First-principles data

| compound | symmetry | case | method | remark | result |
|---|---|---|---|---|---|
| Ta4N5 | #87 | Sb solute, chemical potentials bounded by the elemental phases or spontaneous vacancy formation, competing compounds not considered | optB86b-vdW on r2SCAN geometries | not checked against measurements; a lower, disordered structure isn't counted; a lower resting form isn't counted; this route is in doubt | activation energy for interstitial diffusion at equilibrium under Ta-rich conditions, referenced to the most stable site 5.63 eV; activation energy for interstitial diffusion at equilibrium under N-rich conditions, referenced to the most stable site 6.79 eV |
| TaN | #187 | Zn solute, chemical potentials bounded by the elemental phases or spontaneous vacancy formation, competing compounds not considered | PBEsol on r2SCAN geometries | not checked against measurements | activation energy for interstitial diffusion at equilibrium under Ta-rich conditions, referenced to the most stable site 8.39 eV; activation energy for interstitial diffusion at equilibrium under N-rich conditions, referenced to the most stable site 11.05 eV |
| HfB2 | #191 | Cr solute, chemical potentials bounded by the elemental phases or spontaneous vacancy formation, competing compounds not considered | r²SCAN | not checked against measurements; may not be converged with the cell's size; this route is in doubt | activation energy for interstitial diffusion at equilibrium under Hf-rich conditions, referenced to the most stable site 8.68 eV; activation energy for interstitial diffusion at equilibrium under B-rich conditions, referenced to the most stable site 11.89 eV |
| NbC | #225 | Re solute, chemical potentials bounded by the elemental phases or spontaneous vacancy formation, competing compounds not considered | r²SCAN | not checked against measurements; this route is in doubt | activation energy for interstitial diffusion at equilibrium under Nb-rich conditions, referenced to the most stable site 8.47 eV; activation energy for interstitial diffusion at equilibrium under C-rich conditions, referenced to the most stable site 8.53 eV |
| Nb4N3 | #139 | Ga solute, chemical potentials bounded by the elemental phases or spontaneous vacancy formation, competing compounds not considered | PBEsol on r2SCAN geometries | not checked against measurements | activation energy for interstitial diffusion at equilibrium under Nb-rich conditions, referenced to the most stable site 4.65 eV; activation energy for interstitial diffusion at equilibrium under N-rich conditions, referenced to the most stable site 6.68 eV |
| Ni2Si | #62 | W solute, chemical potentials bounded by the elemental phases or spontaneous vacancy formation, competing compounds not considered | PBEsol on r2SCAN geometries | not checked against measurements; this route is in doubt | activation energy for interstitial diffusion at equilibrium under Ni-rich conditions, referenced to the most stable site 5.25 eV; activation energy for interstitial diffusion at equilibrium under Si-rich conditions, referenced to the most stable site 5.69 eV |
| ZrSi2 | #63 | Li solute, chemical potentials bounded by the elemental phases or spontaneous vacancy formation, competing compounds not considered | optB86b-vdW on r2SCAN geometries | not checked against measurements | activation energy for interstitial diffusion at equilibrium under Zr-rich conditions, referenced to the most stable site 3.55 eV; activation energy for interstitial diffusion at equilibrium under Si-rich conditions, referenced to the most stable site 2.58 eV |
| NbSi2 | P6222 | dissolved Re, rich limits set by the pure elements or spontaneous vacancies, ignoring other compounds | PBEsol on r2SCAN geometries | not checked against measurements | activation energy for interstitial diffusion at equilibrium under Nb-rich conditions, referenced to the most stable site 4.61 eV; activation energy for interstitial diffusion at equilibrium under Si-rich conditions, referenced to the most stable site 6.58 eV |